{"compound": "ZnSnO3 glass", "system": "reaction Zn-O + HF → Zn-F + H-O of one molecule with one Zn-O bond, site: 2.09 Å Zn–O bond (typical), attacked Zn CN 5 (O), leaving O with 2 Sn and 1 Zn neighbours at 97° and 122° to the bond, end point of the reaction", "method": "r2SCAN+rVV10", "remark": "a learned potential made the glass; other bonds change too; the molecule falls apart with no barrier; the attacked bond doesn't fully break", "Zn–O distance for the scissile bond (attacked to departing atom) [angstrom]": 2.54, "Zn···F separation of the attacked centre and the guest molecule's F [angstrom]": 2.04, "separation between the incoming molecule's F and the transferred H [angstrom]": 1.39, "distance of the transferred hydrogen atom from the leaving oxygen atom [angstrom]": 1.02}